Relaxed structures from a DFT study of Mg on Ga's site at the Ga core of the 30° Shockley partial in GaP (F-43m)

They can include metastable forms and reference structures, such as a clean host or a free molecule. Learned potentials proposed many of the starting structures, and made any amorphous part.

The defect in the perfect supercell (Ga287MgP288, charge +1), relaxed in r2SCAN:
576
Lattice="20.0321 -18.8864 0 20.0321 18.8864 0 0 0 15.4207" pbc="T T T"
P 20.032 -16.527 -0.001
Ga 22.256 -15.742 0.001
P 15.58 -13.376 0
P 22.254 -13.38 0
Ga 17.806 -12.592 0
Ga 24.479 -12.595 0.001
P 11.129 -10.23 -0.001
P 17.804 -10.23 0
P 24.477 -10.234 0.002
Ga 13.354 -9.445 0
Ga 20.03 -9.445 0.001
Ga 26.703 -9.447 0
P 13.354 -7.082 -0.001
P 20.027 -7.083 0
P 26.679 -7.085 0.015
Ga 8.903 -6.297 0
Ga 15.579 -6.297 0
Ga 22.253 -6.299 0.001
P 8.904 -3.934 -0.001
P 15.581 -3.934 0
P 22.258 -3.936 0
P 28.94 -3.942 -0.002
Ga 24.486 -3.154 0
Ga 4.451 -3.15 0
Ga 11.129 -3.148 0
Ga 17.807 -3.15 0
P 4.452 -0.788 -0.001
P 11.13 -0.786 0
P 17.808 -0.788 0
P 24.485 -0.79 -0.001
P 31.154 -0.764 0.011
Ga 0 -0.003 0
Ga 6.677 -0.002 0
Ga 13.355 0 0
Ga 20.034 -0.002 0
Ga 26.712 -0.006 -0.001
P 6.677 2.359 0
P 13.355 2.362 0
P 20.033 2.36 0
P 26.71 2.358 -0.001
P 33.388 2.365 0
Ga 8.903 3.147 0.002
Ga 15.582 3.147 0
Ga 22.259 3.146 0
Ga 28.934 3.147 0
Ga 35.613 3.147 0
P 8.903 5.507 0
P 15.582 5.507 0
P 22.259 5.507 -0.001
P 28.935 5.51 -0.001
Ga 11.128 6.303 0.001
Ga 17.806 6.297 0.001
Ga 24.484 6.293 0
Ga 31.16 6.293 0
P 17.807 8.657 -0.001
P 24.485 8.655 -0.001
Ga 13.369 9.443 0.027
Ga 20.031 9.443 0
Ga 26.709 9.442 0
P 26.712 11.804 -0.001
Ga 15.586 12.573 0.025
Ga 22.259 12.589 -0.001
P 22.259 14.951 -0.002
Ga 17.8 15.733 -0.001
P 13.406 11.771 0.076
Ga 18.918 -15.742 1.927
P 18.917 -13.379 1.928
P 25.596 -13.379 1.928
Ga 14.467 -12.592 1.928
Ga 21.142 -12.594 1.929
P 14.466 -10.229 1.927
P 21.14 -10.232 1.929
P 27.823 -10.229 1.926
Ga 10.015 -9.445 1.927
Ga 16.692 -9.445 1.928
Ga 23.366 -9.447 1.93
P 10.017 -7.082 1.926
P 16.691 -7.082 1.927
P 23.355 -7.085 1.933
P 30.051 -7.079 1.92
Ga 12.241 -6.297 1.927
Ga 18.917 -6.298 1.928
Ga 25.578 -6.301 1.936
Ga 32.295 -6.316 1.936
P 5.566 -3.935 1.926
P 12.242 -3.934 1.927
P 18.919 -3.936 1.927
P 25.595 -3.937 1.929
P 32.273 -3.941 1.921
Ga 21.146 -3.151 1.928
Ga 27.826 -3.157 1.921
Ga 34.496 -3.158 1.92
Ga 7.79 -3.149 1.928
Ga 14.467 -3.149 1.928
P 1.115 -0.787 1.927
P 7.791 -0.787 1.927
P 14.468 -0.786 1.927
P 21.146 -0.789 1.927
P 27.822 -0.789 1.928
P 34.5 -0.79 1.925
Ga 3.339 -0.001 1.928
Ga 10.016 -0.001 1.928
Ga 16.695 -0.002 1.927
Ga 23.372 -0.004 1.927
Ga 30.043 0.009 1.934
Ga 36.724 -0.005 1.925
P 3.339 2.36 1.927
P 10.016 2.36 1.928
P 16.695 2.359 1.927
P 23.372 2.359 1.927
P 30.045 2.371 1.931
P 36.725 2.359 1.926
Ga 5.564 3.147 1.928
Ga 12.241 3.147 1.929
Ga 18.92 3.146 1.928
Ga 25.597 3.144 1.927
Ga 32.273 3.146 1.928
P 12.243 5.508 1.928
P 18.921 5.508 1.927
P 25.597 5.507 1.926
P 32.273 5.51 1.927
Ga 7.79 6.296 1.927
Ga 14.474 6.28 1.938
Ga 21.146 6.294 1.928
Ga 27.821 6.294 1.927
P 14.479 8.631 1.942
P 21.147 8.655 1.926
P 27.823 8.656 1.926
Ga 10.019 9.446 1.923
Ga 16.696 9.441 1.932
Ga 23.371 9.442 1.927
P 16.724 11.803 1.941
P 23.375 11.803 1.926
Ga 18.937 12.588 1.937
Ga 25.598 12.59 1.927
P 18.923 14.951 1.926
Ga 21.146 15.737 1.927
Ga 28.939 -6.303 3.848
Ga 31.165 -3.156 3.848
P 20.032 -16.527 3.854
Ga 22.257 -15.74 3.855
P 15.579 -13.379 3.855
P 22.257 -13.379 3.855
Ga 17.804 -12.593 3.855
Ga 24.483 -12.592 3.856
P 11.128 -10.23 3.854
P 17.803 -10.231 3.855
P 24.482 -10.231 3.855
Ga 13.353 -9.444 3.855
Ga 20.029 -9.446 3.857
Ga 26.71 -9.445 3.855
P 13.353 -7.082 3.854
P 20.024 -7.084 3.857
P 26.707 -7.083 3.855
Ga 8.905 -6.296 3.854
Ga 15.578 -6.296 3.855
Ga 22.249 -6.298 3.86
P 8.905 -3.935 3.854
P 15.58 -3.934 3.855
P 22.256 -3.936 3.856
P 28.936 -3.938 3.852
P 35.613 -3.937 3.852
Ga 17.806 -3.15 3.855
Ga 24.484 -3.151 3.855
Ga 4.453 -3.148 3.855
Ga 11.129 -3.149 3.855
P 4.453 -0.787 3.855
P 11.13 -0.787 3.855
P 17.808 -0.789 3.854
P 24.483 -0.788 3.855
P 31.16 -0.788 3.853
P 37.839 -0.789 3.853
Ga -0.001 -0.003 3.854
Ga 6.678 0 3.856
Ga 13.355 -0.001 3.856
Ga 20.033 -0.002 3.855
Ga 26.709 -0.005 3.855
Ga 33.386 -0.006 3.853
P 6.678 2.361 3.855
P 13.356 2.36 3.856
P 20.034 2.359 3.854
P 26.709 2.359 3.855
P 33.386 2.359 3.854
Ga 8.903 3.148 3.856
Ga 15.584 3.139 3.859
Ga 22.259 3.145 3.855
Ga 28.932 3.15 3.858
Ga 35.611 3.144 3.854
P 8.904 5.51 3.855
P 15.588 5.497 3.862
P 22.26 5.507 3.854
P 28.934 5.512 3.855
Ga 11.13 6.297 3.856
Ga 17.81 6.292 3.858
Ga 24.484 6.293 3.855
Ga 31.16 6.294 3.855
P 11.131 8.658 3.854
P 17.813 8.653 3.857
P 24.486 8.655 3.853
Ga 13.36 9.44 3.857
Ga 20.037 9.441 3.857
Ga 26.709 9.443 3.854
P 13.359 11.802 3.872
P 20.049 11.802 3.86
P 26.713 11.804 3.853
Ga 15.584 12.584 3.855
Ga 22.268 12.59 3.858
P 22.262 14.951 3.854
Ga 17.806 15.733 3.853
Ga 18.918 -15.741 5.782
P 18.918 -13.379 5.782
P 25.597 -13.378 5.783
Ga 14.466 -12.593 5.782
Ga 21.144 -12.593 5.783
P 14.465 -10.231 5.782
P 21.143 -10.231 5.783
P 27.823 -10.229 5.783
Ga 10.015 -9.444 5.782
Ga 16.691 -9.445 5.783
Ga 23.369 -9.445 5.784
P 10.017 -7.082 5.782
P 16.688 -7.083 5.782
P 23.368 -7.083 5.783
P 30.047 -7.081 5.782
Ga 12.241 -6.296 5.783
Ga 18.912 -6.297 5.783
Ga 25.597 -6.3 5.783
Ga 32.277 -6.301 5.782
P 5.568 -3.934 5.782
P 12.242 -3.934 5.782
P 18.918 -3.935 5.782
P 25.597 -3.937 5.782
P 32.273 -3.936 5.78
Ga 27.825 -3.155 5.782
Ga 34.499 -3.156 5.782
Ga 7.792 -3.148 5.783
Ga 14.467 -3.149 5.783
Ga 21.144 -3.149 5.783
P 1.114 -0.788 5.782
P 7.792 -0.786 5.782
P 14.469 -0.787 5.783
P 21.145 -0.788 5.782
P 27.823 -0.79 5.781
P 34.499 -0.79 5.781
Ga 3.339 -0.001 5.782
Ga 10.017 0 5.783
Ga 16.696 -0.007 5.784
Ga 23.37 -0.002 5.783
Ga 30.049 -0.005 5.781
Ga 36.724 -0.005 5.782
P 3.339 2.36 5.782
P 10.017 2.362 5.783
P 16.698 2.353 5.784
P 23.371 2.36 5.782
P 30.047 2.36 5.781
P 36.725 2.359 5.782
Ga 5.564 3.147 5.783
Ga 12.243 3.148 5.784
Ga 18.922 3.144 5.784
Ga 25.596 3.145 5.782
Ga 32.273 3.144 5.782
P 12.243 5.509 5.783
P 18.924 5.505 5.783
P 25.597 5.508 5.782
P 32.273 5.508 5.782
Ga 7.791 6.296 5.784
Ga 14.47 6.291 5.785
Ga 21.148 6.292 5.784
Ga 27.82 6.297 5.782
P 14.472 8.652 5.784
P 21.152 8.653 5.782
P 27.822 8.659 5.782
Ga 10.019 9.443 5.784
Ga 16.697 9.441 5.784
Ga 23.375 9.441 5.783
P 16.702 11.803 5.782
P 23.383 11.803 5.782
Ga 18.925 12.588 5.782
Ga 25.604 12.591 5.783
P 18.922 14.951 5.781
Ga 21.146 15.737 5.782
P 20.032 -16.527 7.709
Ga 22.257 -15.74 7.71
P 15.579 -13.379 7.709
P 22.257 -13.379 7.71
Ga 17.805 -12.593 7.71
Ga 24.483 -12.592 7.711
P 11.128 -10.229 7.709
P 17.803 -10.231 7.709
P 24.483 -10.231 7.71
Ga 13.353 -9.444 7.71
Ga 20.029 -9.445 7.71
Ga 26.71 -9.444 7.713
P 13.353 -7.082 7.71
P 20.025 -7.084 7.708
P 26.707 -7.082 7.71
Ga 8.905 -6.296 7.711
Ga 15.578 -6.296 7.711
Ga 22.249 -6.298 7.707
Ga 28.939 -6.303 7.717
P 8.905 -3.934 7.71
P 15.58 -3.934 7.71
P 22.257 -3.936 7.709
P 28.936 -3.937 7.71
P 35.613 -3.937 7.71
Ga 17.807 -3.15 7.712
Ga 24.484 -3.151 7.71
Ga 31.165 -3.155 7.715
Ga 4.453 -3.148 7.71
Ga 11.129 -3.149 7.71
P 4.454 -0.787 7.709
P 11.13 -0.787 7.71
P 17.808 -0.789 7.712
P 24.483 -0.788 7.709
P 31.16 -0.787 7.708
P 37.839 -0.789 7.709
Ga -0.001 -0.003 7.71
Ga 6.678 0 7.71
Ga 13.355 -0.001 7.711
Ga 20.033 -0.002 7.712
Ga 26.709 -0.005 7.709
Ga 33.386 -0.006 7.71
P 6.678 2.361 7.71
P 13.356 2.361 7.711
P 20.034 2.359 7.712
P 26.709 2.359 7.708
P 33.386 2.36 7.708
Ga 8.903 3.149 7.711
Ga 15.584 3.139 7.71
Ga 22.259 3.145 7.712
Ga 35.611 3.144 7.71
Ga 28.932 3.151 7.706
P 8.904 5.51 7.711
P 15.587 5.498 7.706
P 22.26 5.507 7.711
P 28.934 5.513 7.707
Ga 11.13 6.297 7.713
Ga 17.81 6.292 7.71
Ga 24.484 6.293 7.711
Ga 31.16 6.294 7.709
P 11.13 8.658 7.712
P 17.813 8.653 7.709
P 24.486 8.655 7.711
Ga 13.359 9.44 7.712
Ga 20.037 9.441 7.71
Ga 26.71 9.443 7.711
P 13.359 11.803 7.691
P 20.049 11.802 7.703
P 26.713 11.804 7.711
Ga 15.585 12.585 7.71
Ga 22.268 12.59 7.707
P 22.262 14.952 7.709
Ga 17.806 15.734 7.71
Ga 18.918 -15.741 9.637
P 18.917 -13.379 9.637
P 25.596 -13.378 9.638
Ga 14.467 -12.592 9.637
Ga 21.143 -12.594 9.638
P 14.466 -10.229 9.637
P 21.14 -10.232 9.637
P 27.823 -10.229 9.639
Ga 10.015 -9.445 9.638
Ga 16.692 -9.444 9.638
Ga 23.366 -9.447 9.637
P 10.017 -7.082 9.638
P 16.691 -7.082 9.637
P 23.355 -7.085 9.632
P 30.051 -7.078 9.643
Ga 12.241 -6.296 9.638
Ga 18.917 -6.297 9.638
Ga 25.578 -6.3 9.631
Ga 32.294 -6.314 9.629
P 5.566 -3.935 9.637
P 12.242 -3.934 9.638
P 18.919 -3.936 9.638
P 25.596 -3.936 9.635
P 32.272 -3.939 9.64
Ga 21.146 -3.151 9.639
Ga 27.826 -3.156 9.643
Ga 34.497 -3.157 9.643
Ga 7.79 -3.149 9.638
Ga 14.468 -3.148 9.639
P 1.116 -0.787 9.636
P 7.791 -0.787 9.637
P 14.468 -0.786 9.638
P 21.146 -0.788 9.638
P 27.822 -0.788 9.635
P 34.5 -0.789 9.637
Ga 3.34 -0.001 9.637
Ga 10.016 -0.001 9.638
Ga 16.695 -0.002 9.64
Ga 23.373 -0.004 9.639
Ga 30.043 0.011 9.629
Ga 36.724 -0.004 9.638
P 3.34 2.361 9.637
P 10.017 2.361 9.638
P 16.695 2.359 9.639
P 23.372 2.359 9.638
P 30.045 2.372 9.631
P 36.725 2.36 9.636
Ga 5.564 3.147 9.638
Ga 12.241 3.148 9.639
Ga 18.921 3.147 9.639
Ga 25.597 3.144 9.638
Ga 32.273 3.147 9.636
P 12.243 5.509 9.639
P 18.921 5.508 9.639
P 25.598 5.507 9.638
P 32.273 5.511 9.636
Ga 7.79 6.297 9.64
Ga 14.473 6.281 9.632
Ga 21.146 6.294 9.639
Ga 27.821 6.294 9.637
P 14.479 8.634 9.626
P 21.148 8.655 9.638
P 27.823 8.657 9.637
Ga 10.019 9.447 9.645
Ga 16.696 9.441 9.636
Ga 23.372 9.442 9.638
P 16.725 11.803 9.622
P 23.375 11.804 9.638
Ga 18.937 12.588 9.628
Ga 25.598 12.59 9.638
P 18.924 14.952 9.636
Ga 21.146 15.738 9.637
P 31.153 -0.761 11.549
Ga 13.367 9.443 11.546
P 13.408 11.772 11.483
Ga 15.587 12.574 11.54
P 20.032 -16.526 11.564
Ga 22.257 -15.741 11.565
P 15.58 -13.375 11.564
P 22.255 -13.38 11.565
Ga 17.806 -12.592 11.565
Ga 24.48 -12.594 11.566
P 11.129 -10.23 11.565
P 17.804 -10.229 11.565
P 24.477 -10.234 11.564
Ga 13.354 -9.445 11.565
Ga 20.03 -9.445 11.566
Ga 26.703 -9.447 11.568
P 13.354 -7.082 11.565
P 20.028 -7.083 11.565
P 26.679 -7.084 11.55
Ga 8.904 -6.297 11.566
Ga 15.579 -6.297 11.566
Ga 22.254 -6.299 11.566
Ga 28.908 -6.315 11.575
P 8.904 -3.934 11.565
P 15.581 -3.934 11.565
P 22.258 -3.936 11.565
P 28.94 -3.94 11.563
P 35.613 -3.938 11.567
Ga 24.486 -3.153 11.566
Ga 4.451 -3.149 11.565
Ga 11.129 -3.148 11.566
Ga 17.807 -3.15 11.566
Ga 31.165 -3.126 11.571
P 4.452 -0.788 11.565
P 11.13 -0.786 11.566
P 17.808 -0.788 11.566
P 24.485 -0.79 11.565
P 37.841 -0.787 11.564
Ga 0.001 -0.003 11.564
Ga 6.677 -0.002 11.565
Ga 13.355 0 11.566
Ga 20.034 -0.002 11.566
Ga 26.712 -0.006 11.565
Ga 33.386 0 11.565
P 6.677 2.36 11.565
P 13.356 2.363 11.566
P 20.034 2.36 11.566
P 26.71 2.359 11.565
P 33.388 2.366 11.562
Ga 8.903 3.147 11.566
Ga 15.582 3.147 11.568
Ga 22.259 3.146 11.566
Ga 28.934 3.147 11.564
Ga 35.613 3.148 11.564
P 8.903 5.508 11.566
P 15.582 5.507 11.567
P 22.259 5.507 11.566
P 28.935 5.51 11.565
Ga 11.128 6.304 11.567
Ga 17.806 6.297 11.567
Ga 24.484 6.293 11.566
Ga 31.16 6.293 11.565
P 11.131 8.662 11.571
P 17.807 8.658 11.566
P 24.485 8.655 11.565
Ga 20.031 9.443 11.566
Ga 26.709 9.442 11.566
P 20.037 11.805 11.565
P 26.712 11.804 11.565
Ga 22.26 12.589 11.566
P 22.26 14.951 11.565
Ga 17.8 15.733 11.564
Ga 18.924 -15.735 13.493
P 18.92 -13.374 13.492
P 25.586 -13.39 13.493
Ga 14.467 -12.593 13.493
Ga 21.145 -12.591 13.493
P 27.802 -10.255 13.493
P 14.467 -10.23 13.492
P 21.142 -10.23 13.493
Ga 10.015 -9.445 13.493
Ga 16.692 -9.445 13.493
Ga 23.368 -9.446 13.494
Ga 30.015 -9.444 13.495
P 10.017 -7.082 13.492
P 16.691 -7.082 13.493
P 23.363 -7.084 13.493
P 29.949 -7.115 13.492
Ga 12.242 -6.297 13.493
Ga 18.917 -6.298 13.494
Ga 25.592 -6.303 13.494
Mg 32.27 -6.297 13.493
P 5.566 -3.935 13.492
P 12.243 -3.934 13.493
P 18.919 -3.936 13.493
P 25.598 -3.938 13.492
P 32.276 -3.825 13.489
Ga 21.146 -3.151 13.493
Ga 27.83 -3.159 13.492
Ga 7.79 -3.149 13.493
Ga 14.468 -3.148 13.493
Ga 34.492 -3.125 13.492
P 1.112 -0.79 13.492
P 7.791 -0.787 13.493
P 14.469 -0.786 13.493
P 21.146 -0.789 13.493
P 27.824 -0.791 13.492
P 34.518 -0.761 13.491
Ga 3.336 -0.005 13.493
Ga 10.016 0 13.494
Ga 16.695 -0.002 13.494
Ga 23.373 -0.004 13.493
Ga 30.049 -0.002 13.492
Ga 36.736 0.012 13.492
P 3.335 2.355 13.493
P 10.017 2.362 13.493
P 16.695 2.359 13.493
P 23.372 2.359 13.493
P 30.047 2.364 13.492
P 36.732 2.373 13.492
Ga 5.559 3.139 13.494
Ga 18.92 3.147 13.494
Ga 25.597 3.144 13.493
Ga 32.274 3.145 13.492
Ga 12.242 3.151 13.494
P 12.242 5.513 13.494
P 18.92 5.509 13.493
P 25.597 5.507 13.492
P 32.274 5.509 13.492
Ga 7.777 6.28 13.494
Ga 14.468 6.303 13.495
Ga 21.145 6.295 13.494
Ga 27.821 6.294 13.493
P 14.464 8.661 13.494
P 21.146 8.656 13.493
P 27.823 8.657 13.492
Ga 16.687 9.447 13.494
Ga 23.37 9.442 13.493
P 16.691 11.808 13.492
P 23.375 11.803 13.492
Ga 18.913 12.586 13.493
Ga 25.598 12.59 13.493
P 18.919 14.95 13.491
Ga 21.142 15.734 13.492
Ga 28.908 -6.317 15.411
P 35.612 -3.939 15.414
Ga 31.165 -3.13 15.413
P 37.841 -0.788 15.419
Ga 33.386 -0.001 15.419
P 11.132 8.662 15.416
P 20.037 11.804 15.419
